Calculated properties

Calculations on rhombohedral SnSb₂Te (space group R3m) with r²SCAN+rVV10 yield a magnetic moment of 0.00 μB per atom.
Calculations on Pt7IrO15F (space group P31) with B3LYP yield a magnetic moment of 0.00 μB per atom.
Calculations on rhombohedral Sb₁₆Te₃ (space group R3̄m) with r²SCAN+D4 yield a magnetic moment of 0.00 μB per atom.
With HSE06, we obtain for Cu2InAlTe4 (space group I-4) a magnetic moment of 0.00 μB per atom.
Calculations on rhombohedral Sn₄Ga₂In₂Ba₅Br₂ (space group R3̄m) with r²SCAN+rVV10 yield a magnetic moment of 0.00 μB per atom.
Calculations on tetragonal TiHf₄Te₄ (space group I4/m) with r2SCAN yield a magnetic moment of 0.00 μB per atom.
With HSE06, we obtain for orthorhombic Sr₃ONF (space group Imm2) a magnetic moment of 0.00 μB per atom.
Calculations on CoNi9 (space group Cmc21) with r2SCAN yield a magnetic moment of 0.85 μB per atom. Measurements on Co0.1Ni0.9 (alloy, fcc, Fm-3m) find a saturation moment per atom of 0.712 μB (298 K).